Within EAM (force field), TiMo3W2PtCu (space group Pm) is found to have a shear modulus (Hill average) of 94.31 GPa, a Young's modulus (Hill average) of 250.1 GPa, a Poisson's ratio (Hill average) of 0.326, a longitudinal speed of sound in a polycrystal of 5.410 km/s, a transverse speed of sound in a polycrystal of 2.749 km/s and an elastic Debye temperature of 364.0 K.

Within N12, Sr2Ag2PSb (space group P-6m2) (under an applied pressure of 1.5 GPa) is found to have a density of states within about 0.2 eV of the Fermi level of 0.052 states/eV per atom.

Within MS-PBEl, Au2CuSn4 (space group R-3m) (remark: doubtful: it includes the strain energy of another functional's geometry) is found to have an energy of formation of -0.2 eV per atom.

Within HSE12s, CmPd3 (space group Pm-3m) is found to have a density of states within about 0.4 eV of the Fermi level of 0.214 states/eV per atom and a largest spin moment on one atom of 6.880 μB.

Mn3FeAl4 (space group P4/mmm) was studied in MGGAC, where its net moment equals 1.4 μB per atom.

Li2BaNb2O7 (space group I4/mmm) (on the lattice of Li2SrNb2O7) was studied in GW (G0W0 from r²SCAN), where its calculated band gap equals 3.0 eV.

CsNbN2 (space group Fd-3m) was studied in optB88-vdW, where its energy of formation equals -1.3 eV per atom.

C13H17F2N5O2Pt (space group P-1) was studied in SevenNet-0+D3(BJ) (machine-learned potential) (remark: doubtful: it relaxed to a cell whose proportions differ from the given one's by over 8%; without LO-TO splitting), where its top optical phonon equals 3269 cm⁻¹.